Simulation summary

formula, symmetry, case, functional, work function [eV]
Sr₂CoAuN, P4/mmm, "(1 0 0)-oriented surface, terminated by SrCoN over SrAu", DFT-r2SCAN, 2.61
TiMnIrGe, F-43m, "(111) surface, ending in Ti over Ir", DFT-r2SCAN, 3.58
Tb₅Sb₃, P6₃/mcm, "(101̄1)-oriented surface, terminated by half a layer of Tb over Sb", r²SCAN+rVV10, 3.14
LaZnIn₅, P4/mmm, "(1 0 0)-oriented surface, terminated by 3 In over LaZnIn₂", DFT-r2SCAN, 4.17
RhSn₄, P3₁21, "(0001)-oriented surface, terminated by half a layer of Sn over Sn", DFT-r2SCAN, 4.44
ordered Ge₀.₁₈₇₅Si₀.₈₁₂₅, P1, "(2̄ 1 1)-oriented surface, terminated by GeSi₇ over Ge₂Si₆", DFT-r2SCAN, 4.92
cubic Laves phase terbium dialuminide, -, "(1 0 0)-oriented surface, terminated by half a layer of Al over Tb", DFT-r2SCAN, 3.59
Fe₆GaSi, P4/mmm, "(1 0 1)-oriented surface, terminated by half a layer of Fe over GaSi, 2 Fe and 2 Fe", DFT-r2SCAN, 4.25